With DFT (r2SCAN), we obtain for AlN5Sr3W (C2/m) a density of 5.47 g/cm³, an energy above competing phases of 44 meV/atom and a cohesive energy of 5.32 eV/atom.

With r²SCAN+U, we obtain for Ti3SiO6 (P21/m) a formation energy of -3.05 eV/atom.

With DFT (r2SCAN), we obtain for CuF2LiNaO (P21/m) a largest atomic moment of 0.60 μB, a magnetisation of 0.00 T and a lead of parallel spins over the best other order of -118 meV per magnetic atom.

With r²SCAN+rVV10, we obtain for LaPtPO (C2/m) a volume of 17.4 Å³/atom.

With DFT (r2SCAN), we obtain for BaSe5Ti2 (P-3m1) a volume of 25.0 Å³/atom.

Calculations on CrO4SeSn (P-1) with r²SCAN+U+rVV10 yield a formation energy of -1.74 eV/atom.

Calculations on CoTcO3 (R3c) with DFT (r2SCAN) yield a net magnetic moment of 0.00 μB/atom.

With DFT (r2SCAN), we obtain for Ba4Zn3Fe2Si3O16 (P21) a density of 4.78 g/cm³ and a cohesive energy of 5.52 eV/atom.

With r²SCAN+rVV10, we obtain for CPd (Cmcm) a net magnetic moment of 0.00 μB/atom.

With r²SCAN+U, we obtain for O4TiV (P2/m) a volume of 11.3 Å³/atom.

With hybrid DFT (HSE06), we obtain for CuN3Zr2 (R-3m) a computed least direct gap of 2.55 eV.

With hybrid DFT (HSE06), we obtain for BiMn2O3ScSr (I4mm) a computed least direct gap of 1.93 eV.